{"compound": "Te2Se4", "space_group": "P-1, No. 2", "method": "DFT-HSE06", "computed least direct gap [eV]": 1.52, "computed band gap with spin-orbit coupling [eV]": 1.27}
{"compound": "Ta2Zr3Hf2ZnO16", "space_group": "P-1, No. 2", "method": "DFT-HSE06", "computed least direct gap [eV]": 4.76}
{"compound": "AlMgRbP2", "space_group": "P2/m, No. 10", "method": "DFT-HSE06", "computed least direct gap [eV]": 2.08, "density [g/cm³]": 2.69, "energy above competing phases [meV/atom]": -24}
{"compound": "Bi2SeS2", "space_group": "Pnma, No. 62", "method": "DFT-HSE06", "computed least direct gap [eV]": 1.91}
{"compound": "Bi2Na3K3", "space_group": "P-4m2, No. 115", "method": "r2SCAN+rVV10", "computed least direct gap [eV]": 0.61}
{"compound": "wurtzite CdS", "space_group": "P63mc", "experiment": "band gap 2.42 eV (bulk), band gap 2.41 eV", "method": "DFT-HSE06", "computed least direct gap [eV]": 2.23, "computed band gap with spin-orbit coupling [eV]": 2.21}
{"compound": "MgBa3Te2S3", "space_group": "P-62m, No. 189", "method": "DFT-HSE06", "computed least direct gap [eV]": 1.14}
{"compound": "Al2BeSiN4", "space_group": "Pc, No. 7", "method": "DFT-r2SCAN", "computed least direct gap [eV]": 5.79}
{"compound": "TiNiCa2O5", "space_group": "P21/m, No. 11", "method": "DFT-HSE06", "computed least direct gap [eV]": 3.56}
{"compound": "ZnRbCl3", "space_group": "Pnma, No. 62", "method": "r2SCAN+rVV10", "computed least direct gap [eV]": 4.84}
{"compound": "Th3GaN5", "space_group": "Pnma, No. 62", "system": "no spin", "method": "r2SCANh", "computed least direct gap [eV]": 2.35, "density [g/cm³]": 10.56}
{"compound": "Zn2SeS", "space_group": "R3m", "method": "DFT-HSE06", "computed least direct gap [eV]": 2.67}
{"compound": "ZnSb2Se", "space_group": "R3m, No. 160", "method": "DFT-HSE06", "computed least direct gap [eV]": 0.88, "density [g/cm³]": 5.39, "energy above competing phases [meV/atom]": 112}
{"compound": "SnGeTe2", "space_group": "R3m", "method": "DFT-HSE06", "computed least direct gap [eV]": 0.87}
{"compound": "wurtzite AlSb", "space_group": "P63mc", "experiment": "AlSb (zincblende, F-43m): smallest direct gap 2.22 eV", "method": "DFT-HSE06", "computed least direct gap [eV]": 1.65}
{"compound": "MoWO2S2", "space_group": "Pmc21, No. 26", "method": "DFT-HSE06", "computed least direct gap [eV]": 2.50}